Simulation summary

| Formula | Symmetry | System | Functional | Formation energy per atom [eV/atom] |
|---|---|---|---|---|
| Ba2IrNbO6 | #225 | - | r2SCAN meta-GGA | -2.6 |
| LuSI | #59 | - | HSE06 hybrid DFT | -2.0 |
| LiTa5O13 | #26 | spin-unpolarized | r2SCAN meta-GGA | -3.0 |
| Re5GeB2 | #140 | - | r2SCAN meta-GGA | 0.0 |